Relaxed structures from a DFT study of these cases:
- an N vacancy with added H near the interface of SiO2 on the polar faces of Al0.25Ga0.75N
- an N vacancy near the interface of SiO2 on the polar faces of Al0.25Ga0.75N

They can include metastable forms and reference structures, such as a clean host or a free molecule. Learned potentials proposed many of the starting structures, and made any amorphous part.

A periodic cell (Al20Ga59H7N74O73Si33), relaxed in r2SCAN:
266
Lattice="11.4786 0 0 -0.4415 11.4701 0 0.8757 -0.6175 24.9292" pbc="T T T"
N 2.283 8.847 0.424
N 8.472 7.19 0.502
N 4.603 11.068 0.561
N 9.382 4.171 0.658
N 6.223 4.909 0.718
N 3.277 5.73 0.694
N 0.138 6.457 0.675
N 5.406 7.941 0.661
N 1.857 0.427 0.842
N 7.202 1.919 0.837
N 1.014 3.409 0.818
N 10.737 9.57 0.815
N 7.765 10.333 0.822
N 10.358 1.147 0.901
N 4.109 2.712 0.926
Ga 8.008 5.413 1.24
Ga 1.9 7.039 1.238
Ga 10.275 7.721 1.214
Ga 4.075 9.305 1.188
Ga 6.773 0.099 1.315
Ga 3.724 0.862 1.274
Ga 11.134 4.711 1.31
Ga 7.195 8.526 1.29
Al 1.033 10.076 1.25
Al 0.576 1.673 1.429
Ga 8.993 2.405 1.367
Ga 2.764 3.991 1.401
Al 4.999 6.185 1.353
Al 9.471 10.867 1.398
Ga 5.886 3.186 1.467
N 8.006 5.461 3.225
N 1.952 7.026 3.23
N 10.252 7.732 3.191
N 7.132 8.496 3.232
N 4.085 9.239 3.193
N 1.081 9.997 3.169
N 6.754 0.11 3.269
N 3.704 0.873 3.253
N 0.609 1.668 3.293
N 8.953 2.429 3.31
N 2.785 4.018 3.334
N 11.15 4.708 3.257
N 4.981 6.233 3.256
N 9.429 10.811 3.27
N 5.88 3.23 3.378
Ga 1.926 0.343 3.839
Ga 0.146 6.496 3.85
Al 5.398 8 3.841
Al 2.36 8.772 3.849
Ga 10.761 9.514 3.826
Ga 10.301 1.146 3.88
Ga 7.186 1.907 3.92
Ga 4.096 2.675 3.915
Ga 1.013 3.46 3.924
Ga 9.373 4.231 3.896
Al 6.29 4.992 3.905
Al 3.239 5.763 3.894
Ga 8.489 7.235 3.865
Ga 7.644 10.286 3.86
Ga 4.55 11.036 3.873
N 1.907 0.353 5.789
N 10.287 1.14 5.811
N 9.422 4.247 5.842
N 6.286 4.99 5.805
N 3.207 5.768 5.803
N 0.168 6.47 5.824
N 8.488 7.256 5.817
N 5.383 8.038 5.755
N 2.381 8.751 5.779
N 10.748 9.521 5.773
N 7.604 10.315 5.808
N 4.579 11.026 5.846
N 7.165 1.886 5.851
N 4.083 2.671 5.856
N 0.978 3.475 5.857
Al 6.77 0.121 6.375
Ga 3.67 0.866 6.422
Ga 0.583 1.652 6.417
Ga 8.957 2.433 6.409
Al 11.161 4.722 6.436
Al 1.905 6.998 6.409
Ga 10.271 7.746 6.415
Al 4.113 9.27 6.407
Ga 1.028 10.037 6.411
Ga 9.405 10.805 6.374
Ga 5.854 3.207 6.484
Ga 2.763 3.973 6.471
Ga 8.044 5.476 6.495
Ga 4.977 6.265 6.506
Ga 7.144 8.52 6.458
N 6.808 0.157 8.243
N 0.61 1.614 8.349
N 8.958 2.432 8.325
N 11.161 4.7 8.323
N 1.912 6.985 8.315
N 4.149 9.268 8.337
N 9.404 10.8 8.304
N 3.649 0.88 8.386
N 2.8 3.919 8.423
N 7.984 5.45 8.449
N 10.227 7.758 8.359
N 7.088 8.497 8.428
N 1.019 10.089 8.38
N 5.808 3.239 8.452
N 5.017 6.275 8.511
Ga 4.616 11.093 8.805
Ga 10.273 1.131 8.907
Ga 0.1 6.493 8.939
Ga 2.359 8.78 8.912
Ga 7.637 10.299 8.916
Al 1.903 0.39 8.955
Ga 7.195 1.948 8.959
Al 4.077 2.639 9.018
Ga 0.999 3.412 9.022
Ga 9.389 4.203 9.002
Ga 10.69 9.532 8.964
Al 6.271 4.97 9.149
Ga 3.234 5.702 9.072
Ga 8.463 7.241 9.075
Al 5.373 8.045 9.156
H 5.027 11.191 10.446
N 1.815 0.385 10.839
N 10.219 1.147 10.809
N 7.662 10.291 10.834
N 7.242 1.962 10.906
N 4.027 2.525 10.868
N 9.399 4.147 10.918
N 11.593 6.521 10.861
N 2.275 8.736 10.867
N 0.945 3.319 10.968
N 8.458 7.236 11.013
N 10.664 9.545 10.954
N 6.252 4.95 11.121
N 3.15 5.723 11.068
N 5.253 8.158 11.142
Ga 0.966 10.072 11.236
Al 1.822 6.977 11.296
Ga 6.891 0.183 11.422
Al 0.47 1.545 11.48
Al 8.992 2.416 11.516
Ga 11.172 4.7 11.515
Ga 9.376 10.861 11.473
Ga 5.759 3.071 11.594
Ga 7.151 8.55 11.636
Ga 3.679 0.663 11.682
Ga 2.724 3.806 11.676
Ga 8.115 5.419 11.698
Ga 10.241 7.738 11.717
Ga 4.917 6.246 11.857
Al 3.775 9.233 11.931
O 6.72 -0.293 13.129
O 11.627 0.91 13.08
O 5.391 2.171 13.148
O 9.261 2.168 13.213
H 2.762 3.764 13.2
O 11.405 5.183 13.247
H 10.459 7.897 13.224
O 8.723 5.305 13.403
O 2.862 8.862 13.384
O 7.554 8.859 13.393
O 8.951 11.082 13.636
O 4.941 6.295 13.694
Si 10.239 1.09 13.901
Si 7.407 10.352 13.948
Si 10.119 5.25 14.213
Si 5.361 2.372 14.735
O 6.454 3.55 15.012
Si 3.112 9.096 14.98
O 4.21 10.281 15.004
O 3.835 2.699 15.175
O 10.252 3.983 15.212
Si 4.324 6.309 15.191
O 10.165 6.535 15.236
O 3.105 5.217 15.259
O 10.663 1.44 15.418
O 6.865 10.432 15.469
O 5.802 1.098 15.621
O 1.258 3.199 15.65
O 3.669 7.731 15.581
Si 2.784 3.732 15.83
O 1.803 9.471 15.862
Si 5.373 10.984 15.88
Si 11.168 2.909 15.968
O 7.953 5.453 16.112
Si 7.297 3.964 16.314
O 5.376 6.156 16.438
Si 9.074 6.612 16.414
O 8.636 8.182 16.606
O 10.858 9.657 16.722
O 8.347 2.836 16.804
Si 0.913 9.386 17.214
O 3.082 3.783 17.401
Si 9.423 9.345 17.429
O 5.016 10.614 17.403
O 10.819 2.96 17.562
O 6.239 4.03 17.553
O 8.502 10.659 17.707
Si 5.795 5.549 17.893
O 9.658 6.198 17.872
O 1.024 7.952 18.003
Si 9.291 2.85 18.135
O 1.402 10.556 18.251
O 7.094 6.17 18.691
Si 3.184 4.599 18.771
Si 5.415 -0.385 18.947
O 4.508 5.54 18.858
O 1.903 5.569 18.924
O 9.853 8.864 18.921
O 9.114 1.492 18.975
Si 8.635 5.697 19.031
Si 8.49 0.011 19.057
O 4.453 0.917 19.106
O 8.843 4.085 19.101
O 6.912 0.097 19.276
Si 1.455 7.07 19.309
Si 1.66 -0.385 19.783
O 4.494 9.791 19.82
O 3.308 3.422 19.852
O 2.076 1.157 20.019
O 2.721 7.809 19.989
Si 3.55 1.851 20.096
Si 9.958 9.795 20.249
O 11.162 10.864 20.209
O 9.079 6.383 20.418
O 11.725 6.853 20.392
O 8.624 10.687 20.355
Si 3.313 9.127 20.714
O 2.13 10.227 20.804
Si 10.328 7.092 21.156
O 10.149 8.683 21.384
O 4.34 1.901 21.502
O 5.784 -0.248 22.072
O 3.664 8.692 22.249
Si 5.25 1.166 22.587
O 10.214 6.474 22.688
O 6.169 8.637 23.125
O 5.339 4.182 23.213
O 1.562 7.32 23.212
O 8.78 4.114 23.345
O 11.504 4.232 23.263
O 2.744 4.72 23.316
O 6.449 1.943 23.361
O 10.167 1.911 23.367
O 7.418 6.258 23.384
O 1.54 0.89 23.463
O 4.691 6.61 23.507
Si 2.693 8.395 23.532
Ga 6.008 10.369 23.503
O 8.19 -0.554 23.552
Ga 1.169 5.58 23.645
O 8.734 8.335 23.552
O 10.326 10.359 23.602
O 4.125 0.654 23.724
Ga 7.017 3.732 23.698
Si 8.971 6.754 23.696
O 1.983 9.872 23.656
Ga 11.274 0.603 23.847
Si 10.201 3.461 23.768
Si 4.196 5.084 23.818
Si 6.158 7.238 23.81
Si 2.704 -0.045 24.01
Si 8.853 9.865 23.979
H 8.036 1.275 24.741
H 1.918 2.786 24.722
H 11.56 9.037 24.722
H 5.075 2.146 24.842

A periodic cell (Al20Ga59H7N74O73Si33), relaxed in r2SCAN:
266
Lattice="11.4786 0 0 -0.4415 11.4701 0 0.8757 -0.6175 24.9292" pbc="T T T"
N 8.48 7.171 0.503
N 2.296 8.835 0.463
N 4.616 11.059 0.584
N 9.402 4.151 0.684
N 3.291 5.71 0.727
N 0.159 6.441 0.706
N 5.409 7.93 0.699
N 1.032 3.385 0.849
N 6.232 4.887 0.752
N 10.75 9.553 0.849
N 1.879 0.407 0.863
N 10.373 1.123 0.93
N 7.223 1.898 0.866
N 4.128 2.683 0.949
N 7.777 10.323 0.851
Ga 10.289 7.702 1.24
Ga 4.089 9.299 1.23
Ga 3.739 0.837 1.315
Ga 11.155 4.693 1.34
Ga 8.025 5.395 1.257
Ga 1.918 7.026 1.279
Ga 7.209 8.512 1.318
Al 1.048 10.058 1.288
Ga 6.783 0.079 1.35
Ga 9.014 2.384 1.403
Ga 2.785 3.965 1.428
Al 5.015 6.169 1.386
Al 9.483 10.845 1.438
Al 0.595 1.646 1.458
Ga 5.905 3.161 1.497
N 8.041 5.436 3.243
N 10.284 7.707 3.22
N 4.112 9.216 3.231
N 1.111 9.967 3.205
N 6.779 0.075 3.303
N 3.731 0.838 3.289
N 0.637 1.628 3.322
N 8.985 2.393 3.346
N 11.182 4.68 3.286
N 5.011 6.21 3.288
N 1.981 7.003 3.265
N 7.162 8.471 3.267
N 9.455 10.778 3.311
N 5.914 3.194 3.409
N 2.815 3.987 3.362
Ga 1.956 0.307 3.885
Ga 10.335 1.108 3.926
Ga 4.127 2.639 3.942
Ga 1.04 3.42 3.946
Ga 9.403 4.199 3.92
Al 6.326 4.965 3.919
Al 3.267 5.737 3.92
Ga 0.177 6.469 3.887
Ga 8.524 7.209 3.893
Al 5.426 7.979 3.883
Al 2.393 8.748 3.898
Ga 10.795 9.487 3.871
Ga 7.671 10.261 3.913
Ga 4.58 11.005 3.925
Ga 7.219 1.862 3.957
N 1.953 0.302 5.832
N 6.341 4.959 5.813
N 3.243 5.74 5.825
N 8.542 7.227 5.846
N 5.419 8.016 5.802
N 2.433 8.719 5.829
N 10.803 9.489 5.82
N 10.338 1.088 5.86
N 7.211 1.822 5.889
N 4.126 2.628 5.88
N 1.012 3.417 5.876
N 9.465 4.199 5.865
N 0.214 6.433 5.865
N 7.643 10.287 5.869
N 4.615 10.986 5.895
Ga 9.004 2.381 6.438
Ga 9.455 10.754 6.443
Al 6.787 0.07 6.463
Ga 3.714 0.817 6.472
Ga 0.638 1.593 6.469
Ga 5.913 3.167 6.467
Ga 2.794 3.938 6.457
Al 11.207 4.674 6.455
Ga 8.101 5.443 6.509
Ga 5.023 6.225 6.51
Al 1.953 6.975 6.459
Ga 10.324 7.72 6.463
Ga 7.191 8.484 6.492
Al 4.153 9.245 6.502
Ga 1.087 9.99 6.488
N 11.22 4.633 8.337
N 6.81 0.094 8.353
N 3.683 0.863 8.423
N 0.68 1.529 8.411
N 9.014 2.366 8.354
N 5.887 3.197 8.415
N 2.826 3.89 8.392
N 1.97 6.96 8.372
N 10.304 7.735 8.406
N 9.47 10.729 8.381
N 8.066 5.415 8.46
N 5.079 6.212 8.502
N 7.153 8.449 8.454
N 4.205 9.24 8.454
N 1.114 10.025 8.459
Ga 10.335 1.073 8.948
Al 4.139 2.654 8.923
Ga 0.149 6.431 8.947
Ga 7.246 1.9 8.989
Ga 1.055 3.341 9.042
Ga 9.452 4.141 9.01
Ga 3.289 5.649 9.047
Ga 7.683 10.246 8.972
Al 1.974 0.304 9.056
Al 6.352 4.909 9.107
Ga 8.54 7.215 9.094
Ga 2.431 8.733 9.089
Ga 10.815 9.495 9.087
Ga 4.625 11.081 9.07
Al 5.452 7.97 9.168
N 10.329 1.079 10.849
N 4.121 2.645 10.759
N 7.306 1.906 10.931
N 9.466 4.064 10.923
N 0.152 6.419 10.863
N 7.676 10.251 10.9
N 2.051 0.281 10.991
N 1.01 3.226 10.989
N 3.221 5.623 11.037
N 8.556 7.216 11.03
N 6.375 4.841 11.055
N 5.417 7.922 11.127
N 2.394 8.569 11.081
N 10.841 9.532 11.067
Ga 3.943 0.79 11.247
Al 1.861 6.828 11.265
Ga 6.817 0.132 11.441
Al 9.062 2.332 11.541
Ga 11.226 4.605 11.526
Ga 9.454 10.791 11.455
Al 0.591 1.445 11.572
Ga 5.848 3.022 11.581
Ga 8.2 5.374 11.632
Ga 2.78 3.761 11.656
Ga 5.04 6.055 11.728
Ga 10.346 7.701 11.732
Ga 7.242 8.488 11.7
Ga 1.166 9.992 11.776
Al 4 8.748 12.065
H 4.182 10.263 12.451
O 11.636 0.796 13.144
O 5.144 2.09 13.063
O 6.848 -0.064 13.204
O 9.317 2.104 13.234
H 2.771 3.693 13.174
H 10.529 7.819 13.244
O 11.446 5.128 13.254
O 8.748 5.335 13.344
O 7.422 8.923 13.466
O 1.689 9.808 13.535
O 5.072 6.023 13.566
O 8.949 11.046 13.917
Si 10.257 1.03 13.982
O 3.547 8 14.043
Si 7.363 10.425 14.05
Si 10.129 5.281 14.162
Si 5.22 2.448 14.642
O 6.443 3.541 14.71
Si 2.734 9.393 14.662
Si 4.168 6.541 14.782
O 3.938 10.443 14.861
O 3.789 3.04 15.141
O 2.902 5.539 15.059
O 10.115 4.032 15.177
O 10.18 6.583 15.162
O 10.694 1.515 15.466
O 6.616 10.467 15.503
O 5.546 1.187 15.604
O 1.149 3.405 15.596
Si 2.65 4.037 15.71
O 7.769 5.742 15.821
Si 5.115 11.052 15.804
Si 11.078 3.027 15.962
Si 7.127 4.237 15.999
O 2.075 9.024 16.078
O 4.968 6.799 16.21
Si 9 6.763 16.237
O 8.716 8.368 16.432
O 8.099 3.159 16.7
O 11.07 9.611 16.664
O 5.873 4.476 17.012
O 2.853 4.182 17.28
Si 1.038 9.209 17.306
Si 9.574 9.456 17.291
O 4.687 10.598 17.292
O 10.603 3.134 17.529
O 8.754 10.847 17.495
Si 5.55 5.965 17.55
O 9.461 6.277 17.713
Si 9.037 3.068 18.02
O 0.989 7.786 18.093
O 1.539 10.399 18.316
O 6.901 6.429 18.384
Si 3.183 4.722 18.737
O 4.377 5.827 18.651
Si 8.519 0.083 18.82
O 8.781 1.667 18.769
O 9.885 8.977 18.816
Si 4.954 10.956 18.845
Si 8.39 5.886 18.867
O 6.967 -0.242 18.956
O 8.544 4.268 19.016
O 4.627 0.88 19.15
O 1.894 5.509 19.305
Si 1.368 7.024 19.482
O 3.594 3.419 19.587
Si 1.769 -0.367 19.78
O 2.174 1.204 19.841
O 4.489 9.689 19.773
Si 3.668 1.866 20.01
O 2.549 7.889 20.153
Si 9.978 9.897 20.157
O 11.28 10.849 20.216
O 8.738 10.916 20.162
O 8.836 6.578 20.255
O 11.531 6.86 20.414
Si 3.317 9.164 20.776
O 2.273 10.398 20.888
Si 10.103 7.165 21.08
O 9.97 8.769 21.302
O 4.314 1.933 21.491
O 5.793 -0.238 22.052
O 3.692 8.718 22.301
Si 5.228 1.17 22.568
O 10.031 6.466 22.564
O 5.349 4.201 23.226
O 1.589 7.303 23.233
O 6.156 8.641 23.171
O 11.462 4.3 23.278
O 6.422 1.939 23.363
O 10.209 1.917 23.377
O 8.77 4.093 23.388
O 2.751 4.684 23.35
O 7.371 6.248 23.417
O 1.546 0.871 23.492
Ga 6.003 10.385 23.507
O 8.194 -0.559 23.567
O 4.658 6.617 23.551
O 8.714 8.33 23.589
Si 2.714 8.38 23.572
O 10.328 10.345 23.622
O 4.124 0.633 23.71
Ga 7.009 3.713 23.729
Ga 1.195 5.571 23.678
Si 8.922 6.744 23.703
O 1.976 9.846 23.691
Si 10.206 3.462 23.795
Ga 11.281 0.586 23.879
Si 4.198 5.074 23.854
Si 6.131 7.241 23.852
Si 2.711 -0.068 24.028
Si 8.853 9.859 24.006
H 8.063 1.249 24.769
H 1.94 2.755 24.753
H 11.576 9.027 24.757
H 5.099 2.102 24.864

A periodic cell (Al20Ga59H7N74O73Si33, charge +2), relaxed in r2SCAN:
266
Lattice="11.4786 0 0 -0.4415 11.4701 0 0.8757 -0.6175 24.9292" pbc="T T T"
N 8.479 7.169 0.5
N 2.285 8.831 0.472
N 4.609 11.056 0.597
N 9.393 4.15 0.703
N 3.28 5.709 0.744
N 0.15 6.439 0.726
N 5.404 7.926 0.707
N 6.224 4.887 0.766
N 1.87 0.404 0.88
N 10.365 1.123 0.945
N 7.213 1.896 0.881
N 1.024 3.386 0.868
N 10.745 9.554 0.86
N 7.771 10.315 0.853
N 4.119 2.687 0.973
Ga 10.279 7.704 1.238
Ga 4.081 9.295 1.227
Ga 6.779 0.074 1.349
Ga 3.732 0.838 1.316
Ga 11.145 4.692 1.349
Ga 8.016 5.399 1.256
Ga 1.909 7.025 1.283
Ga 7.204 8.507 1.311
Al 1.041 10.057 1.296
Ga 9.005 2.382 1.406
Ga 2.775 3.968 1.442
Al 5.005 6.168 1.392
Al 9.475 10.844 1.44
Al 0.585 1.645 1.466
Ga 5.898 3.162 1.508
N 10.27 7.717 3.231
N 4.098 9.22 3.247
N 1.099 9.975 3.221
N 6.769 0.078 3.315
N 3.721 0.845 3.306
N 0.626 1.633 3.337
N 11.168 4.685 3.305
N 8.026 5.445 3.255
N 4.995 6.215 3.302
N 1.967 7.009 3.284
N 7.149 8.476 3.27
N 9.443 10.784 3.322
N 8.972 2.397 3.358
N 5.902 3.2 3.429
N 2.802 3.992 3.386
Ga 1.945 0.315 3.885
Ga 10.322 1.114 3.925
Ga 4.115 2.646 3.945
Ga 9.384 4.205 3.913
Al 6.311 4.973 3.922
Al 3.253 5.745 3.924
Ga 0.16 6.479 3.88
Ga 8.508 7.218 3.89
Al 5.416 7.984 3.874
Al 2.377 8.754 3.901
Ga 10.784 9.495 3.87
Ga 7.661 10.261 3.907
Ga 4.569 11.01 3.921
Ga 7.207 1.867 3.955
Ga 1.026 3.425 3.951
N 1.943 0.321 5.849
N 6.317 4.973 5.832
N 3.225 5.752 5.849
N 5.405 8.022 5.807
N 10.793 9.51 5.834
N 10.324 1.101 5.872
N 7.195 1.835 5.902
N 4.112 2.641 5.903
N 0.993 3.429 5.897
N 9.436 4.21 5.869
N 0.187 6.451 5.875
N 8.519 7.246 5.857
N 2.406 8.731 5.852
N 7.633 10.292 5.878
N 4.604 10.995 5.916
Al 6.787 0.08 6.45
Ga 8.988 2.393 6.43
Al 11.176 4.691 6.43
Al 1.922 6.982 6.449
Ga 9.439 10.768 6.438
Ga 3.701 0.833 6.466
Ga 0.621 1.601 6.47
Ga 5.9 3.179 6.465
Ga 2.777 3.947 6.452
Ga 8.082 5.462 6.499
Ga 5.007 6.244 6.506
Ga 10.298 7.744 6.452
Ga 7.17 8.497 6.496
Al 4.136 9.245 6.471
Ga 1.068 10.02 6.493
N 11.171 4.66 8.319
N 6.808 0.1 8.356
N 0.67 1.545 8.435
N 8.993 2.377 8.361
N 5.875 3.215 8.435
N 2.806 3.897 8.416
N 1.929 6.962 8.391
N 10.267 7.779 8.41
N 4.177 9.238 8.439
N 9.453 10.751 8.389
N 3.7 0.871 8.455
N 8.038 5.446 8.461
N 5.049 6.244 8.545
N 7.11 8.469 8.485
N 1.102 10.082 8.502
Al 4.138 2.655 8.931
Ga 0.08 6.452 8.914
Ga 4.613 11.063 8.919
Ga 10.314 1.085 8.952
Ga 7.229 1.907 8.972
Ga 0.996 3.376 8.978
Ga 9.408 4.159 8.987
Ga 3.267 5.667 9.013
Ga 2.399 8.749 9.021
Ga 7.682 10.254 8.982
Al 2.001 0.367 9.095
Al 6.334 4.937 9.098
Ga 8.507 7.241 9.096
Ga 10.79 9.532 9.087
Al 5.41 8.005 9.2
H 4.872 11.156 10.715
N 4.112 2.749 10.768
N 11.538 6.448 10.838
N 10.277 1.1 10.862
N 7.262 1.896 10.947
N 0.926 3.295 10.946
N 9.406 4.083 10.905
N 7.697 10.246 10.916
N 8.511 7.25 11.044
N 2.326 8.584 11.01
N 2.037 0.404 11.073
N 6.353 4.883 11.058
N 3.164 5.677 11.108
N 10.843 9.581 11.098
Al 1.763 6.856 11.173
N 5.297 8.021 11.252
Ga 2.672 3.862 11.449
Ga 6.875 0.112 11.457
Al 9.019 2.363 11.533
Ga 5.849 3.051 11.527
Ga 11.135 4.657 11.508
Ga 9.438 10.816 11.542
Al 0.497 1.518 11.559
Ga 8.178 5.408 11.635
Ga 1.193 10.059 11.625
Ga 10.303 7.741 11.744
Ga 7.204 8.514 11.735
Ga 5.029 6.089 11.761
Ga 3.425 1.473 12.013
Al 3.759 8.679 12.198
H 2.559 2.685 12.863
O 5.043 1.936 13.051
O 6.763 -0.193 13.208
O 11.654 0.909 13.166
O 9.272 2.145 13.231
O 11.459 5.116 13.239
O 2.636 9.882 13.177
O 8.77 5.324 13.329
H 10.538 7.842 13.255
O 7.477 8.895 13.506
O 5.072 5.841 13.577
O 8.984 11.068 13.71
Si 10.243 1.089 13.957
Si 7.42 10.414 14.027
O 3.568 7.829 14.067
Si 10.143 5.265 14.164
Si 5.197 2.344 14.662
O 6.441 3.405 14.686
Si 3.034 9.324 14.696
Si 4.189 6.367 14.803
O 3.742 2.939 15.046
O 2.891 5.403 15.041
O 4.378 10.101 14.985
O 10.135 4.005 15.164
O 10.179 6.563 15.161
O 10.62 1.481 15.476
O 5.504 1.087 15.613
O 1.14 3.305 15.604
O 6.896 10.604 15.551
Si 2.637 3.919 15.729
O 7.784 5.652 15.797
O 1.976 9.202 15.867
Si 5.357 10.996 15.924
Si 11.056 2.986 15.979
Si 7.146 4.143 15.979
O 4.967 6.693 16.208
Si 8.994 6.706 16.243
O 8.699 8.309 16.46
O 8.114 3.074 16.7
O 11.025 9.608 16.654
O 5.878 4.386 16.969
Si 1.028 9.255 17.232
O 2.933 4.031 17.275
Si 9.547 9.403 17.332
O 4.913 10.568 17.392
O 10.609 3.114 17.538
Si 5.572 5.865 17.555
O 8.723 10.78 17.584
O 9.471 6.202 17.703
Si 9.047 3.018 18.041
O 1.075 7.813 17.98
O 1.58 10.427 18.223
O 6.918 6.351 18.363
O 4.396 5.741 18.64
Si 3.184 4.658 18.725
O 8.852 1.627 18.81
O 9.904 8.905 18.834
Si 8.563 0.052 18.928
Si 8.409 5.832 18.875
O 8.537 4.215 19.021
Si 5.025 10.944 18.97
O 7.01 -0.188 19.165
O 4.621 0.839 19.18
O 1.878 5.494 19.156
Si 1.386 7.015 19.39
O 3.57 3.394 19.629
Si 1.805 -0.393 19.725
O 2.177 1.18 19.833
O 4.541 9.636 19.814
Si 3.664 1.838 20.041
O 2.576 7.841 20.094
O 11.323 10.793 20.14
O 8.86 6.544 20.245
Si 10.032 9.838 20.172
O 8.804 10.866 20.24
O 11.546 6.839 20.319
Si 3.329 9.105 20.766
O 2.294 10.348 20.823
Si 10.144 7.12 21.064
O 10.049 8.72 21.318
O 4.307 1.919 21.517
O 5.772 -0.246 22.071
O 3.668 8.664 22.293
Si 5.226 1.166 22.598
O 10.047 6.434 22.552
O 5.337 4.18 23.248
O 6.148 8.635 23.178
O 11.464 4.283 23.299
O 1.555 7.304 23.254
O 6.428 1.93 23.383
O 10.189 1.91 23.4
O 8.767 4.1 23.407
O 2.743 4.686 23.363
O 7.374 6.245 23.417
O 1.541 0.874 23.511
Ga 6.004 10.377 23.515
O 8.191 -0.567 23.577
O 4.66 6.604 23.563
O 8.729 8.321 23.575
Si 2.694 8.372 23.577
O 10.33 10.342 23.631
O 4.123 0.642 23.744
Ga 7.005 3.709 23.738
Ga 1.185 5.566 23.692
Si 8.931 6.732 23.688
O 1.988 9.852 23.685
Si 10.199 3.457 23.81
Ga 11.274 0.586 23.886
Si 4.191 5.066 23.866
Si 6.13 7.233 23.855
Si 2.708 -0.066 24.043
Si 8.854 9.85 24.004
H 8.05 1.251 24.784
H 1.932 2.759 24.771
H 11.57 9.03 24.767
H 5.087 2.113 24.887
